Relaxed structures from a DFT study of an O vacancy near the interface of HfO2 on GaN(0001)

They can include metastable forms and reference structures, such as a clean host or a free molecule. Learned potentials proposed many of the starting structures, and made any amorphous part.

A periodic cell (Ga75H4Hf36N75O72, charge +2), relaxed in r2SCAN:
262
Lattice="11.4785 0 0 -0.4415 11.47 0 0.3635 -0.1144 23.3649" pbc="T T T"
N 6.713 0.451 0.098
N 8.968 2.631 0.128
N 5.774 3.442 0.095
N 2.541 4.053 0.108
N 10.242 7.89 0.074
N 0.98 10.277 0.082
N 0.586 1.684 0.175
N 10.991 4.745 0.164
N 4.831 6.445 0.191
N 1.805 7.061 0.241
N 6.973 8.666 0.216
N 4.126 9.381 0.197
N 8.002 5.664 0.287
N 9.329 10.969 0.283
N 3.66 1.034 0.368
Ga 4.366 4.619 0.743
Ga 0.517 8.465 0.729
Ga 8.805 9.111 0.675
Ga 8.481 0.877 0.806
Ga 7.549 3.82 0.81
Ga 9.828 6.129 0.824
Ga 5.815 10.113 0.844
Ga 2.782 10.646 0.766
Ga 0.102 -0.005 0.929
Ga 5.391 1.681 0.87
Ga 2.24 2.252 0.929
Ga 10.739 2.955 0.873
Ga 1.226 5.287 0.883
Ga 6.624 6.889 0.968
Ga 3.527 7.676 0.968
N 4.42 4.622 2.737
N 0.483 8.444 2.715
N 8.861 9.184 2.693
N 2.703 10.72 2.75
N 0.048 0 2.84
N 8.451 0.806 2.758
N 5.362 1.591 2.801
N 2.255 2.312 2.849
N 10.658 3.052 2.824
N 7.558 3.858 2.771
N 1.332 5.36 2.815
N 9.758 6.143 2.78
N 5.796 10.024 2.794
N 6.644 6.9 2.865
N 3.549 7.679 2.871
Ga 6.691 0.321 3.426
Ga 3.596 1.027 3.409
Ga 8.879 2.577 3.425
Ga 5.776 3.383 3.403
Ga 2.68 4.109 3.434
Ga 11.052 4.849 3.445
Ga 8.002 5.634 3.438
Ga 4.867 6.383 3.443
Ga 1.761 7.159 3.423
Ga 10.19 7.943 3.375
Ga 7.112 8.719 3.4
Ga 4.031 9.481 3.42
Ga 0.951 10.196 3.415
Ga 9.296 10.955 3.392
Ga 0.485 1.789 3.468
N 10.182 7.935 5.346
N 6.676 0.298 5.37
N 3.577 1.04 5.36
N 0.468 1.809 5.406
N 8.866 2.579 5.386
N 5.778 3.365 5.357
N 2.675 4.117 5.384
N 11.053 4.869 5.4
N 7.981 5.645 5.389
N 4.881 6.408 5.387
N 1.774 7.163 5.38
N 7.103 8.707 5.362
N 4.016 9.464 5.367
N 0.923 10.209 5.371
N 9.298 10.98 5.351
Ga 11.505 0.012 5.986
Ga 8.437 0.789 6.011
Ga 5.345 1.569 5.968
Ga 2.247 2.316 5.977
Ga 10.625 3.089 6.034
Ga 7.544 3.859 6.003
Ga 4.447 4.624 5.99
Ga 1.339 5.382 6.016
Ga 9.743 6.163 6.016
Ga 6.651 6.93 5.998
Ga 3.546 7.686 5.987
Ga 0.453 8.435 6.013
Ga 8.867 9.205 6.004
Ga 5.778 9.982 5.986
Ga 2.689 10.727 5.993
N 11.502 0.026 7.938
N 5.346 1.566 7.915
N 2.239 2.319 7.923
N 4.448 4.628 7.933
N 3.532 7.689 7.948
N 5.761 9.987 7.936
N 2.681 10.726 7.944
N 8.433 0.786 7.974
N 10.624 3.096 8.011
N 7.543 3.863 7.966
N 1.327 5.379 7.987
N 9.725 6.162 7.984
N 6.638 6.946 7.969
N 0.436 8.43 7.976
N 8.868 9.216 7.964
Ga 3.58 1.052 8.514
Ga 5.765 3.344 8.538
Ga 2.686 4.099 8.521
Ga 4.856 6.42 8.549
Ga 0.903 10.226 8.547
Ga 6.651 0.287 8.571
Ga 0.487 1.793 8.563
Ga 8.848 2.568 8.591
Ga 11.03 4.897 8.632
Ga 7.955 5.66 8.585
Ga 1.775 7.172 8.585
Ga 7.096 8.752 8.583
Ga 4.013 9.461 8.58
Ga 9.321 10.983 8.622
Ga 10.148 7.934 8.651
N 3.595 1.057 10.444
N 6.652 0.301 10.526
N 0.513 1.789 10.532
N 5.759 3.348 10.485
N 2.713 4.085 10.469
N 4.822 6.429 10.514
N 7.089 8.809 10.531
N 0.905 10.223 10.487
N 8.836 2.566 10.59
N 7.898 5.678 10.56
N 1.751 7.151 10.568
N 10.125 7.928 10.631
N 4.011 9.459 10.553
N 9.345 10.995 10.592
N 11.003 4.904 10.655
Ga 6.589 7.047 11.014
Ga 2.674 10.76 11.037
Ga 8.411 0.735 11.135
Ga 5.334 1.574 11.132
Ga 2.294 2.303 11.052
Ga 10.648 3.059 11.072
Ga 7.492 3.866 11.077
Ga 4.463 4.626 11.076
Ga 1.37 5.316 11.063
Ga 0.426 8.474 11.101
Ga 11.552 0.003 11.225
Ga 3.509 7.699 11.169
Ga 5.746 10.037 11.233
Ga 9.615 6.184 11.339
Ga 8.834 9.237 11.341
O 6.265 7.294 12.85
O 2.577 10.994 12.841
O 5.242 1.545 12.945
O 10.636 2.686 12.902
O 1.817 5.167 12.886
H 8.756 9.331 12.895
O 2.364 2.416 12.97
O 7.47 3.852 12.995
O 4.688 4.57 13.001
O 0.611 8.568 12.974
O 0.38 -0.029 13.102
O 8.33 0.677 13.059
O 9.077 6.24 13.15
O 3.313 7.807 13.071
O 5.632 10.197 13.126
Hf 8.779 2.57 13.816
Hf 6.396 5.58 13.78
Hf 1.492 6.966 13.863
Hf 0.593 1.739 14.061
Hf 3.077 3.974 14.067
Hf 4.046 0.682 14.181
Hf 4.927 8.483 14.218
Hf 1.319 10.089 14.291
Hf 6.995 11.146 14.597
O 11.447 5.93 14.838
O 4.995 6.505 14.848
O 6.782 9.062 15.009
O 3.395 10.149 14.977
O 2.091 0.661 15.07
O 9.504 3.957 15.052
Hf 9.417 6.057 15.074
O 2.557 5.689 15.228
O 10.475 1.615 15.336
O 1.472 3.205 15.314
O 7.765 1.798 15.443
O 1.448 8.207 15.426
O 4.102 2.539 15.461
O 7.399 5.725 15.481
O 5.659 0.332 15.572
O -0.102 10.132 15.714
O 8.548 10.732 15.891
O 9.578 7.841 16.148
O 4.384 8.373 16.288
Hf 0.865 4.907 16.402
Hf 3.867 6.485 16.594
Hf 10.747 0.061 16.703
Hf 7.873 8.896 16.694
Hf 9.296 2.982 16.85
Hf 5.87 2.066 16.86
Hf 4.279 10.313 16.912
Hf 2.559 2.153 17.094
O 5.115 5.075 17.051
Hf 0.071 8.489 17.074
O 9.201 5.139 17.162
O 6.267 10.102 17.249
O 2.541 4.403 17.391
O 0.834 1.192 17.469
O 7.359 3.28 17.452
O 11.227 3.691 17.531
O 3.6 0.455 17.631
O 0.267 6.425 17.574
Hf 7.09 5.342 17.68
O 7.106 7.381 17.875
O 9.8 1.36 18.026
O 1.748 8.929 18
O 10.586 10.063 18.13
O 4.407 2.73 18.218
O 6.106 0.808 18.354
O 3.503 6.672 18.614
O 8.205 9.528 18.73
Hf 10.278 5.499 18.885
O 4.401 9.749 18.86
Hf 3.829 4.652 19.007
Hf 11.505 2.202 19.164
O 2.091 2.586 19.209
O 5.87 4.853 19.329
O 10.129 7.534 19.262
Hf 6.398 10.468 19.261
O 8.295 5.636 19.366
O 10.018 3.576 19.637
Hf 2.846 8.665 19.579
Hf 4.339 1.003 19.698
Hf 7.961 7.587 19.831
Hf 9.693 10.394 19.945
O 11.418 0.528 20.317
O 8.382 0.097 20.437
O 1.9 4.952 20.418
O 2.502 10.529 20.388
O 6.412 8.832 20.459
O 5.581 2.4 20.706
O 5.735 -0.043 20.778
O 1.428 7.571 20.804
O 11.352 9.711 21.009
O 4.132 4.61 21.139
O 10.348 5.737 21.104
O 4.018 7.676 21.08
O 9.07 8.777 21.139
O 0.243 2.902 21.228
Hf 6.241 4.385 21.217
O 2.959 1.408 21.26
O 7.969 3.28 21.293
Hf 10.889 7.733 21.281
O 6.898 6.45 21.355
Hf 7.13 1.284 21.504
Hf 2.168 3.242 21.49
Hf 1.094 11.233 21.526
Hf 10 3.829 21.696
Hf 2.764 6.306 21.682
Hf 5.745 8 22.132
H 9.726 10.919 22.633
H 3.987 1.009 22.717
H 8.235 5.786 22.663

A periodic cell (Ga75H4Hf36N75O72), relaxed in r2SCAN:
262
Lattice="11.4785 0 0 -0.4415 11.47 0 0.3635 -0.1144 23.3649" pbc="T T T"
N 6.703 0.428 0.087
N 8.938 2.607 0.095
N 5.765 3.385 0.086
N 2.555 3.992 0.095
N 4.858 6.399 0.139
N 10.238 7.883 0.086
N 0.986 10.262 0.094
N 0.564 1.603 0.169
N 10.968 4.725 0.166
N 1.818 7.036 0.151
N 6.978 8.65 0.214
N 4.14 9.358 0.221
N 7.997 5.645 0.273
N 9.32 10.936 0.314
N 3.656 0.99 0.359
Ga 4.357 4.579 0.718
Ga 0.537 8.441 0.697
Ga 8.801 9.086 0.704
Ga 8.471 0.85 0.786
Ga 10.726 2.914 0.826
Ga 7.533 3.795 0.787
Ga 1.247 5.264 0.803
Ga 9.826 6.119 0.822
Ga 5.823 10.091 0.849
Ga 2.78 10.609 0.765
Ga 5.38 1.636 0.875
Ga 2.236 2.217 0.885
Ga 6.611 6.87 0.939
Ga 3.535 7.618 0.908
Ga -0.345 11.399 0.966
N 4.434 4.58 2.721
N 0.503 8.401 2.701
N 8.874 9.143 2.713
N 8.46 0.767 2.752
N 5.371 1.547 2.806
N 2.261 2.266 2.824
N 10.671 3.006 2.794
N 7.568 3.822 2.758
N 1.35 5.323 2.765
N 9.77 6.109 2.778
N 6.655 6.862 2.846
N 3.565 7.63 2.83
N 5.814 9.983 2.801
N 2.718 10.676 2.756
N -0.382 11.421 2.868
Ga 6.705 0.28 3.429
Ga 3.6 0.986 3.404
Ga 8.895 2.54 3.409
Ga 5.788 3.343 3.395
Ga 2.689 4.066 3.403
Ga 11.076 4.807 3.41
Ga 8.013 5.597 3.426
Ga 4.879 6.34 3.428
Ga 1.783 7.111 3.4
Ga 10.215 7.903 3.377
Ga 7.124 8.672 3.404
Ga 4.046 9.428 3.406
Ga 0.971 10.146 3.42
Ga 9.303 10.916 3.403
Ga 0.499 1.751 3.459
N 6.701 0.244 5.371
N 3.6 0.992 5.356
N 0.496 1.762 5.4
N 8.898 2.531 5.374
N 5.802 3.315 5.351
N 2.701 4.068 5.363
N 11.087 4.821 5.375
N 8.011 5.597 5.379
N 4.906 6.357 5.376
N 1.806 7.114 5.362
N 10.213 7.889 5.35
N 7.129 8.652 5.364
N 4.043 9.41 5.362
N 0.95 10.16 5.376
N 9.323 10.929 5.36
Ga 8.463 0.741 6.01
Ga 5.37 1.516 5.968
Ga 2.275 2.271 5.978
Ga 10.659 3.045 6.032
Ga 7.573 3.809 5.993
Ga 4.47 4.575 5.992
Ga 1.372 5.335 6.007
Ga 9.778 6.11 6.01
Ga 6.677 6.874 6.002
Ga 3.575 7.632 5.993
Ga 0.49 8.383 6.017
Ga 8.891 9.152 6.016
Ga 5.806 9.924 5.995
Ga 2.718 10.678 5.995
Ga 11.093 11.437 5.993
N 11.54 -0.022 7.947
N 5.386 1.497 7.91
N 2.283 2.267 7.921
N 7.588 3.802 7.947
N 4.485 4.57 7.937
N 5.805 9.914 7.945
N 2.717 10.675 7.944
N 8.472 0.725 7.965
N 10.675 3.048 8.008
N 1.379 5.334 7.974
N 9.778 6.104 7.977
N 6.678 6.875 7.966
N 3.574 7.629 7.954
N 0.486 8.378 7.976
N 8.897 9.156 7.975
Ga 3.62 0.999 8.534
Ga 5.811 3.277 8.532
Ga 2.719 4.045 8.544
Ga 6.694 0.219 8.576
Ga 0.539 1.744 8.588
Ga 8.895 2.507 8.579
Ga 11.098 4.851 8.644
Ga 8.006 5.597 8.583
Ga 4.901 6.36 8.579
Ga 1.819 7.117 8.614
Ga 10.198 7.883 8.65
Ga 7.131 8.666 8.621
Ga 4.046 9.406 8.588
Ga 0.942 10.175 8.565
Ga 9.358 10.927 8.635
N 6.708 0.205 10.524
N 3.65 0.998 10.459
N 5.824 3.261 10.463
N 2.748 4.025 10.481
N 7.986 5.59 10.54
N 4.874 6.362 10.54
N 4.043 9.41 10.546
N 0.942 10.18 10.501
N 0.58 1.749 10.556
N 8.899 2.486 10.554
N 1.804 7.109 10.597
N 10.189 7.881 10.612
N 7.126 8.683 10.575
N 9.386 10.932 10.6
N 11.108 4.859 10.659
Ga 5.401 1.495 11.148
Ga 2.378 2.254 11.136
Ga 10.694 3.021 11.052
Ga 7.561 3.786 11.058
Ga 4.506 4.536 11.079
Ga 6.663 6.9 11.109
Ga 0.474 8.435 11.14
Ga 2.712 10.704 11.07
Ga 8.453 0.67 11.153
Ga 1.475 5.272 11.178
Ga 3.566 7.655 11.202
Ga 5.783 9.941 11.244
Ga 11.591 -0.032 11.253
Ga 9.708 6.124 11.31
Ga 8.883 9.162 11.345
O 10.653 2.746 12.888
O 4.757 4.243 12.895
O 6.372 6.921 12.944
H 8.837 9.265 12.895
O 2.549 10.943 12.869
O 5.386 1.278 12.951
O 2.549 2.295 13.031
O 7.576 3.693 12.951
O 2.059 5.245 12.986
O 0.629 8.576 13.018
O 0.378 0.038 13.114
O 8.331 0.605 13.082
O 9.281 6.26 13.096
O 3.388 7.888 13.088
O 5.691 9.935 13.122
Hf 8.885 2.455 13.884
Hf 1.546 6.997 13.904
Hf 0.723 1.887 13.989
Hf 6.377 5.081 13.978
Hf 3.92 0.793 14.12
Hf 5.17 8.059 14.162
Hf 1.265 10.152 14.359
Hf 3.504 4.319 14.467
O 4.687 6.097 14.619
Hf 6.903 11.042 14.562
O 11.437 5.976 14.808
O 9.358 4.041 15.035
Hf 9.399 6.136 15.025
O 6.896 8.964 14.983
O 1.871 0.732 15.165
O 3.131 10.45 15.195
O 10.491 1.724 15.298
O 1.537 3.328 15.255
O 5.635 0.389 15.479
O 7.792 1.829 15.537
O 4.006 2.448 15.514
O 2.445 5.907 15.485
O 7.352 6.007 15.481
O 1.511 8.25 15.499
O 11.31 10.098 15.779
O 8.566 10.787 15.831
O 4.407 8.458 16.121
O 9.659 7.903 16.187
Hf 0.785 4.899 16.347
Hf 10.76 0.178 16.644
Hf 5.908 2.231 16.617
Hf 7.929 8.976 16.684
Hf 9.209 3.081 16.872
Hf 3.175 7.174 16.93
Hf 4.266 10.484 16.873
Hf 2.524 2.186 17.07
O 9.195 5.261 17.105
O 6.288 10.179 17.141
Hf -0.017 8.538 17.168
O 4.785 5.867 17.281
O 2.449 4.323 17.382
O 0.787 1.294 17.522
O 7.332 3.421 17.502
O 11.142 3.754 17.551
Hf 6.937 5.502 17.551
O 0.346 6.47 17.567
O 3.485 0.483 17.741
O 7.109 7.524 17.875
O 1.971 8.785 17.877
O 9.765 1.416 18.006
O 4.398 2.817 18.121
O 6.004 0.85 18.246
O 10.645 10.168 18.178
O 8.205 9.664 18.71
Hf 3.904 4.788 18.775
Hf 10.227 5.584 18.844
O 4.427 9.767 18.806
O 3.096 6.72 18.976
Hf 11.459 2.302 19.177
O 8.244 5.75 19.24
O 10.185 7.643 19.175
Hf 6.375 10.593 19.179
O 2.031 2.728 19.31
O 5.889 4.848 19.256
Hf 4.315 1.167 19.637
O 9.997 3.694 19.669
Hf 2.832 8.9 19.689
Hf 7.938 7.671 19.788
Hf 9.66 10.52 19.953
O 11.411 0.606 20.287
O 8.352 0.225 20.434
O 2.381 10.709 20.352
O 6.423 8.959 20.453
O 5.706 0.08 20.721
O 5.554 2.522 20.682
O 1.381 5.127 20.772
O 1.339 7.855 20.817
O 3.924 4.73 20.933
O 10.127 5.884 21.121
O 3.984 7.914 21.098
O 9.038 8.842 21.097
Hf 6.166 4.454 21.162
O 11.224 9.871 21.169
O 2.961 1.499 21.301
O 11.644 2.873 21.289
O 7.916 3.419 21.303
O 6.84 6.515 21.262
Hf 10.827 7.832 21.287
Hf 2.107 3.355 21.413
Hf 7.086 1.375 21.515
Hf 2.642 6.435 21.472
Hf 1.461 -0.058 21.589
Hf 9.975 3.932 21.704
Hf 5.745 8.057 22.077
H 8.255 5.769 22.647
H 3.982 0.978 22.706
H 9.766 10.828 22.665

A periodic cell (Ga75H4Hf36N75O72), relaxed in r2SCAN:
262
Lattice="11.4785 0 0 -0.4415 11.47 0 0.3635 -0.1144 23.3649" pbc="T T T"
N 6.697 0.448 0.099
N 10.235 7.899 0.093
N 0.979 10.29 0.067
N 0.595 1.728 0.195
N 8.932 2.638 0.155
N 5.734 3.453 0.154
N 2.55 4.046 0.198
N 10.957 4.738 0.227
N 4.807 6.43 0.2
N 6.963 8.661 0.21
N 4.115 9.374 0.206
N 3.647 1.039 0.344
N 7.982 5.662 0.295
N 1.796 7.08 0.283
N 9.324 10.979 0.278
Ga 0.506 8.485 0.739
Ga 8.794 9.116 0.674
Ga 8.468 0.877 0.805
Ga 7.524 3.824 0.838
Ga 4.334 4.626 0.819
Ga 9.812 6.136 0.837
Ga 5.811 10.098 0.839
Ga 2.775 10.649 0.754
Ga 0.108 0.014 0.904
Ga 5.377 1.677 0.878
Ga 10.712 2.959 0.897
Ga 1.21 5.286 0.899
Ga 2.253 2.261 0.963
Ga 6.608 6.896 0.96
Ga 3.523 7.675 0.987
N 0.494 8.45 2.721
N 8.869 9.184 2.693
N 2.721 10.719 2.742
N 0.062 -0.001 2.821
N 8.459 0.8 2.757
N 5.376 1.584 2.808
N 10.665 3.041 2.845
N 7.566 3.857 2.788
N 4.436 4.623 2.786
N 1.343 5.359 2.832
N 9.764 6.147 2.792
N 5.809 10.017 2.792
N 2.275 2.301 2.875
N 6.655 6.898 2.86
N 3.569 7.676 2.885
Ga 6.707 0.308 3.433
Ga 3.615 1.017 3.425
Ga 8.887 2.57 3.437
Ga 5.794 3.374 3.43
Ga 11.059 4.847 3.45
Ga 8.011 5.635 3.448
Ga 1.776 7.16 3.426
Ga 10.201 7.945 3.382
Ga 7.125 8.712 3.406
Ga 4.048 9.479 3.425
Ga 0.967 10.202 3.412
Ga 9.314 10.953 3.389
Ga 0.5 1.78 3.472
Ga 2.69 4.104 3.452
Ga 4.891 6.386 3.471
N 10.213 7.93 5.346
N 9.334 10.972 5.345
N 6.712 0.277 5.375
N 3.62 1.028 5.366
N 0.508 1.793 5.4
N 8.894 2.567 5.388
N 5.823 3.351 5.376
N 2.718 4.101 5.39
N 11.085 4.856 5.396
N 8.015 5.637 5.387
N 4.927 6.399 5.405
N 1.816 7.158 5.37
N 7.133 8.69 5.363
N 4.055 9.456 5.37
N 0.962 10.21 5.363
Ga 11.54 0.004 5.992
Ga 8.474 0.778 6.021
Ga 5.389 1.553 5.982
Ga 2.284 2.3 5.983
Ga 10.661 3.068 6.029
Ga 7.593 3.86 6.031
Ga 4.491 4.613 6.007
Ga 1.38 5.373 6.001
Ga 9.775 6.151 6.023
Ga 6.702 6.914 6.036
Ga 3.588 7.675 5.995
Ga 0.493 8.429 6.001
Ga 8.894 9.199 6.01
Ga 5.818 9.962 6.009
Ga 2.731 10.718 6
N 11.551 0.013 7.936
N 5.411 1.545 7.917
N 2.298 2.295 7.918
N 4.519 4.609 7.94
N 1.404 5.365 7.941
N 3.601 7.67 7.942
N 0.504 8.424 7.944
N 2.746 10.718 7.942
N 8.486 0.768 7.976
N 10.681 3.052 7.98
N 7.628 3.868 7.982
N 9.789 6.141 7.966
N 6.718 6.914 7.996
N 8.898 9.205 7.957
N 5.819 9.955 7.96
Ga 3.645 1.044 8.533
Ga 5.855 3.326 8.537
Ga 2.744 4.08 8.512
Ga 0.962 10.217 8.532
Ga 6.711 0.264 8.58
Ga 0.55 1.778 8.583
Ga 8.912 2.551 8.605
Ga 11.107 4.862 8.59
Ga 4.932 6.406 8.574
Ga 1.836 7.153 8.562
Ga 10.205 7.92 8.621
Ga 7.15 8.707 8.636
Ga 4.061 9.436 8.594
Ga 9.373 10.961 8.632
Ga 8.057 5.659 8.701
N 2.798 4.057 10.438
N 6.725 0.262 10.53
N 3.687 1.052 10.458
N 5.888 3.312 10.459
N 11.163 4.803 10.511
N 4.905 6.411 10.52
N 1.82 7.136 10.524
N 10.207 7.969 10.53
N 0.988 10.235 10.455
N 0.605 1.762 10.555
N 8.916 2.531 10.595
N 7.138 8.747 10.599
N 4.056 9.428 10.561
N 9.406 10.976 10.598
N 8.06 5.688 10.68
Ga 10.728 3.048 11.05
Ga 4.554 4.579 11.008
Ga 1.453 5.291 11.026
Ga 0.49 8.475 11.026
Ga 2.741 10.754 11.037
Ga 5.432 1.569 11.143
Ga 2.393 2.302 11.107
Ga 7.61 3.88 11.114
Ga 11.623 -0.016 11.214
Ga 8.478 0.709 11.15
Ga 6.682 6.974 11.155
Ga 3.554 7.649 11.2
Ga 5.794 10.002 11.21
Ga 8.93 9.186 11.324
Ga 10.107 6.24 11.628
O 4.773 4.361 12.836
O 2.586 11.026 12.837
O 10.673 2.734 12.909
O 1.928 5.209 12.86
O 0.626 8.698 12.878
H 8.872 9.254 12.882
O 5.386 1.414 12.956
O 2.512 2.421 13.015
O 7.496 3.689 13.025
O 5.954 7.159 12.962
O 0.428 0.015 13.098
O 8.37 0.597 13.088
O 3.231 7.803 13.079
O 5.588 10.141 13.111
O 8.287 6.226 13.548
Hf 1.075 6.888 13.733
Hf 8.852 2.478 13.852
Hf 6.421 5.386 13.861
Hf 0.694 1.812 13.999
Hf 4.056 0.719 14.144
Hf 3.228 4.258 14.125
Hf 4.865 8.489 14.073
Hf 1.288 10.078 14.241
Hf 6.981 11.111 14.629
O 4.612 5.658 14.873
O 11.192 5.843 14.869
O 6.776 9.051 14.995
O 3.31 10.11 14.974
O 2.121 0.747 15.139
O 9.351 3.926 15.122
Hf 9.18 6.029 15.23
O 10.523 1.63 15.316
O 1.499 3.264 15.256
O 2.232 5.864 15.253
O 1.172 8.202 15.291
O 7.751 1.71 15.502
O 4.195 2.51 15.466
O 5.618 0.237 15.579
O 7.141 5.609 15.716
O -0.088 10.23 15.717
O 8.54 10.728 15.951
O 4.429 8.171 16.101
O 9.531 7.854 16.209
Hf 0.744 4.889 16.369
Hf 3.677 6.41 16.593
Hf 10.758 0.118 16.71
Hf 7.818 8.891 16.712
Hf 5.849 1.949 16.867
Hf 2.582 2.11 16.884
Hf 9.198 2.972 16.909
Hf 4.162 10.17 16.873
Hf 0.064 8.51 17.005
O 2.535 4.334 17.247
O 9.093 5.125 17.235
O 6.177 10.061 17.238
O 4.982 5.148 17.307
O 7.259 3.247 17.484
O 3.625 0.376 17.58
O 0.887 1.284 17.554
O 11.126 3.701 17.556
O 0.225 6.429 17.58
Hf 6.966 5.309 17.808
O 1.896 8.925 17.775
O 7.078 7.38 17.945
O 9.794 1.37 18.052
O 10.62 10.074 18.124
O 4.277 2.606 18.222
O 6.12 0.808 18.449
O 3.249 6.57 18.66
O 8.19 9.548 18.722
O 4.395 9.655 18.846
Hf 10.207 5.515 18.907
Hf 3.774 4.516 18.959
Hf 11.509 2.306 19.212
Hf 6.368 10.438 19.241
O 10.095 7.532 19.291
O 1.934 3.136 19.444
O 5.809 4.651 19.44
O 8.233 5.635 19.42
Hf 2.807 8.593 19.507
Hf 4.292 0.886 19.726
O 9.964 3.615 19.68
Hf 7.949 7.582 19.874
Hf 9.688 10.419 19.92
O 11.466 0.523 20.234
O 2.486 10.534 20.294
O 8.363 0.1 20.437
O 6.428 8.846 20.493
O 5.457 2.334 20.835
O 1.402 7.702 20.791
O 5.261 11.354 20.8
O 4.002 7.717 21.024
O 11.304 9.731 21.025
O 2.831 1.426 21.141
O 3.868 4.644 21.075
O 1.33 5.12 21.117
O 10.139 5.794 21.178
O 9.061 8.805 21.151
O 11.532 2.78 21.323
O 7.863 3.281 21.335
Hf 6.098 4.329 21.34
Hf 10.858 7.733 21.295
O 6.802 6.418 21.358
Hf 7.084 1.247 21.498
Hf 1.091 11.228 21.466
Hf 1.971 3.293 21.604
Hf 9.905 3.855 21.733
Hf 2.683 6.358 21.715
Hf 5.688 7.988 22.107
H 9.715 10.908 22.627
H 3.974 1.043 22.695
H 8.225 5.776 22.668
